Formula & Functional & Result \\
\hline
AlO adsorbate on Ru(0001) & rev-vdW-DF2 & d(Al_ads–Ru_surf), shortest 2.46 Å; d(O_ads–Ru_surf), shortest 2.21 Å; d_Al–O of the adsorbed species 1.80 Å \\
Al(CH3)Cp adsorbed on Al-terminated RuAl(100) & rev-vdW-DF2 & d(Al_ads–Ru_surf), shortest 2.53 Å; shortest bond between an Al atom of the adsorbate and an Al atom of the surface 2.54 Å; d(C_ads–Al_surf), shortest 2.24 Å; max. Al-C bond length (adsorbate) 2.15 Å; largest C-C bond length inside the adsorbate 1.61 Å \\